Computed values

Compound & Symmetry & Functional & Result \\
\hline
Ag2 Mg1 S4 Si1 & I-42m & r²SCANh & high-frequency relative permittivity 4.99; lowest zone-centre optical mode frequency 52 cm-1; highest zone-centre phonon wavenumber with the longitudinal-optical (LO) correction 554 cm-1 \\
VO(PO4) & P4/n & r²SCAN & high-frequency relative permittivity 4.25; lowest zone-centre optical mode frequency 125 cm-1; highest zone-centre phonon wavenumber with the longitudinal-optical (LO) correction 1223 cm-1 \\
Ca1 F4 Mg1 & C2/c & r²SCAN & high-frequency relative permittivity 2.08; lowest zone-centre optical mode frequency 126 cm-1; highest zone-centre phonon wavenumber with the longitudinal-optical (LO) correction 584 cm-1 \\
Ba1 Dy2 S4 & I4₁/amd & HSE06 & high-frequency relative permittivity 4.90; lowest zone-centre optical mode frequency 25 cm-1; highest zone-centre phonon wavenumber with the longitudinal-optical (LO) correction 310 cm-1 \\
lanthanum zirconium oxide & Fd-3m & r²SCANh & high-frequency relative permittivity 4.25; lowest zone-centre optical mode frequency 55 cm-1; highest zone-centre phonon wavenumber with the longitudinal-optical (LO) correction 747 cm-1 \\
Ag2 Be1 S4 Si1 & I-4 & r²SCANh & high-frequency relative permittivity 5.54; lowest zone-centre optical mode frequency 41 cm-1; highest zone-centre phonon wavenumber with the longitudinal-optical (LO) correction 578 cm-1 \\
Cu2ZnSiTeS3 & Cm & r²SCAN & high-frequency relative permittivity 7.70; lowest zone-centre optical mode frequency 73 cm-1; highest zone-centre phonon wavenumber with the longitudinal-optical (LO) correction 504 cm-1; mean wavenumber of the polar vibrational modes 171 cm-1 \\
C5A3 & Cmc2₁ & r²SCAN & high-frequency relative permittivity 2.92; lowest zone-centre optical mode frequency 68 cm-1; highest zone-centre phonon wavenumber with the longitudinal-optical (LO) correction 945 cm-1 \\